Q: What does r2SCAN meta-GGA give for As vacancy close to the In₀.₅Ga₀.₅As(110)/Al₂O₃ interface (7.1 Å into the In₀.₅Ga₀.₅As from interface 1, the upper (110) face of In₀.₅Ga₀.₅As against Al₂O₃, site bonded to 2 Ga + 2 In) (remark: one site in one model; one charge is only metastable; the same calculation in HSE06 missed its lab check)?
A: The +1/0 trap level above the In₀.₅Ga₀.₅As valence band edge is 0.46 eV, the +1/-1 trap level above the In₀.₅Ga₀.₅As valence band edge is 0.35 eV and the 0/-1 trap level above the In₀.₅Ga₀.₅As valence band edge is 0.25 eV.